First-principles data

Q: What does r²SCAN give for AgSbSe₂ (I4₁/amd)?
A: The real part ε1 of the complex permittivity for 633 nm light is 6.7 and the optical dielectric constant (imaginary part, 633 nm) is 21.

Q: What does r²SCAN give for Ge₇Nb₁₀ (P-31m)?
A: The real part ε1 of the complex permittivity for 633 nm light is 0.70 and the optical dielectric constant (imaginary part, 633 nm) is 21.

Q: What does r²SCAN give for MgNi4B4 (P42/n)?
A: The real part ε1 of the complex permittivity for 633 nm light is -0.98 and the optical dielectric constant (imaginary part, 633 nm) is 18.

Q: What does r²SCAN give for Sr4Ta3O10 (I4/mmm)?
A: The real part ε1 of the complex permittivity for 633 nm light is -1.6 and the optical dielectric constant (imaginary part, 633 nm) is 1.1.

Task: estimate the r²SCAN result for Ag₂BiPd (F-43m).
Answer: real part ε1 of the complex permittivity for 633 nm light -4.8 and optical dielectric constant (imaginary part, 633 nm) 22

Q: What does r²SCAN give for AsNi₂Zn (P2₁/c)?
A: The real part ε1 of the complex permittivity for 633 nm light is -0.28 and the optical dielectric constant (imaginary part, 633 nm) is 19.

Task: estimate the r²SCAN result for CoMgSc (I4mm).
Answer: real part ε1 of the complex permittivity for 633 nm light 1.8 and optical dielectric constant (imaginary part, 633 nm) 19

Task: estimate the r²SCAN result for BaIn₃Sn (Imm2).
Answer: real part ε1 of the complex permittivity for 633 nm light -0.49 and optical dielectric constant (imaginary part, 633 nm) 28

Q: What does r²SCAN give for Cr₂Ir₂Ni (C2/m)?
A: The real part ε1 of the complex permittivity for 633 nm light is -8.1 and the optical dielectric constant (imaginary part, 633 nm) is 41.

Task: estimate the r²SCAN result for PdS₅Ta₂ (C2/m).
Answer: real part ε1 of the complex permittivity for 633 nm light 8.6 and optical dielectric constant (imaginary part, 633 nm) 4.9

Task: estimate the r²SCAN result for Ag₅LaSr₄ (P4/mmm).
Answer: real part ε1 of the complex permittivity for 633 nm light -1.3 and optical dielectric constant (imaginary part, 633 nm) 7.1

Q: What does r²SCAN give for Ca₂CuPt (Amm2)?
A: The real part ε1 of the complex permittivity for 633 nm light is -1.8 and the optical dielectric constant (imaginary part, 633 nm) is 13.

Q: What does r²SCAN give for Zr2PdZn (P4/mmm)?
A: The real part ε1 of the complex permittivity for 633 nm light is -4.7 and the optical dielectric constant (imaginary part, 633 nm) is 14.

Task: estimate the r2SCAN+rVV10 result for As₃La₄ (I-43d).
Answer: real part ε1 of the complex permittivity for 633 nm light 2.4 and optical dielectric constant (imaginary part, 633 nm) 7.3

Q: What does r²SCAN give for Au₄Sn₃Sr₂Zn (P-4m2)?
A: The real part ε1 of the complex permittivity for 633 nm light is -3.3 and the optical dielectric constant (imaginary part, 633 nm) is 20.

Q: What does r²SCAN give for BaGa₄Ir (Pmma)?
A: The real part ε1 of the complex permittivity for 633 nm light is 4.0 and the optical dielectric constant (imaginary part, 633 nm) is 18.